Computed values

harmonic transition-state theory on rev-vdW-DF2 predicts that the decomposition of surface-bound HCN to surface-bound CN and hydrogen adatom on Cu(111) (remark: this method missed its lab check on barriers) has a log10 k_fwd (s⁻¹) at 200 °C of 4.5, a log10 k_fwd (s⁻¹) at 300 °C of 6.0, a log10 k_fwd (s⁻¹) at 400 °C of 7.0, a log10 of the reverse rate constant in s⁻¹ at 300 °C, per site at unit coverages of 2.4 and a log10 of the reaction probability per gas-surface collision at 300 °C of -6.1. scalar-relativistic r²SCAN gives an isolated neutral V–Rh atom pair (lowest electronic state found, spin-unrestricted) a ⟨S²⟩ at 0.25 Å of 0.00, a ⟨S²⟩ at 0.3 Å of 0.00, a ⟨S²⟩ at 0.35 Å of 0.00, a ⟨S²⟩ at 0.4 Å of 0.00, a ⟨S²⟩ at 0.45 Å of 0.00 and a ⟨S²⟩ at 0.5 Å of 2.00. r²SCAN on r²SCAN+rVV10 geometries predicts that one HCl molecule in amorphous SiOCN with 11% H (modelled as Si40O40N18C10H14) (at one cell's bottleneck, in a ring of 10 Si, 3 C, 2 N and 5 O atoms, centred 2.26 Å from the nearest atom of the undisturbed glass, closest contact H to O 1.34 Å) (remark: not checked against measurements; the glass is a bond-switching model; for the intact gas, which may also react with the glass) has an overall permeation barrier along the optimal minimum-energy path (MEP) through the glass, referenced to the isolated gas species of 1.42 eV and a bottleneck energy of the easiest diffusion path through the glass, relative to the most stable site of 1.72 eV. r²SCAN+rVV10 on rev-vdW-DF2 geometries predicts that an ordered monolayer of the phosphonic acid C8H19O3P (R-PO(OH)2 → RPO3H* + H*, R = octyl, H* on a surface anion) on bare wurtzite ZnO(10-10) (2.39 molecules per nm², 2 per cell) (remark: not checked against measurements; protons moved, so the layer isn't quite the equation's product) has a reaction energy per molecule relative to the uncoated surface and gas-phase molecules (negative = favorable) of -4.03 eV. r²SCAN ΔSCF on HSE06 geometries predicts that a Ga atom (bonded to 4 O at 1.82 to 1.90 Å; 2.9 Å from the defect's centre; 6.9 Å into the amorphous InGaZnO4 from the interface) at an O vacancy (charge +2; 5.2 Å into the amorphous InGaZnO4 from the interface) in a stack of amorphous InGaZnO4 with an amorphous HfO2 overlayer (remark: atoms' shifts narrowly missed their lab check; one small model of the interface; includes a wider rearrangement of the stack; atoms move off their sites) has a Ga 2p CLS vs. the same atom with the defect absent of -0.15 eV. harmonic transition-state theory on optB88-vdW//rev-vdW-DF2 predicts that the decomposition of surface-bound RuCl3 to surface-bound RuCl2 and chlorine adatom on Ru(0001) (remark: the same calculation in rev-vdW-DF2 missed its lab check on barriers; no saddle, as the path falls straight to the products) has a log10 k_fwd (s⁻¹) at 200 °C of 13.0, a log10 k_fwd (s⁻¹) at 300 °C of 12.9, a log10 k_fwd (s⁻¹) at 400 °C of 12.8 and a log10 of the reverse rate constant in s⁻¹ at 300 °C, per site at unit coverages of 6.4. CCSD(T)//ωB97X-D3(BJ) predicts that gaseous Mo(NH2)2 (name: diamidomolybdenum) (remark: not checked against measurements) has a VIE of 7.27 eV, an IE_ad of 6.90 eV, a vertical electron affinity (VEA) of 0.48 eV, an adiabatic electron affinity (EA_a) of 0.58 eV and a vertical electron detachment energy of the anion of 0.54 eV. HSE06-D3(BJ)//r²SCAN+rVV10 predicts that the reaction Hf* + F* + H2(g) → HfH* + HF(g) at a top Hf atom (originally bonded to 6 F) on HfF4(100) surface (1.52 nm² cell) (remark: not checked against measurements) has a reaction energy of the ligand's uptake of 2.08 eV.